According to HISS, an O dangling bond (backed by one Si) near the interface of SiO2 on Si(001) under 1.5% biaxial compression (5.4 Å into the amorphous SiO2 from interface 1, Fermi level at the VBM of Si, against H2 molecules) (remark: one site in one model; not checked against measurements) has an E_f from the H-passivated site, q = 0 of 3.22 eV.